Computed values

rhombohedral Sr<sub>2</sub>Pd<sub>3</sub>Ge (space group R-3m) was studied in r2SCAN meta-GGA, where its resistivity × MFP, worst axis equals 23.1 ×10⁻¹⁶ Ω m².
orthorhombic MgCuIn (space group Pnma) was studied in r2SCAN meta-GGA, where its resistivity × MFP, worst axis equals 17.3 ×10⁻¹⁶ Ω m².
Within r2SCAN meta-GGA, YFeSi (space group P4/nmm) is found to have a resistivity × MFP, worst axis of 60.6 ×10⁻¹⁶ Ω m² and a spin polarisation of the current of 52 %.
tetragonal CrNiRh<sub>2</sub> (space group I4/mmm) was studied in r2SCAN meta-GGA, where its resistivity × MFP, worst axis equals 8.99 ×10⁻¹⁶ Ω m².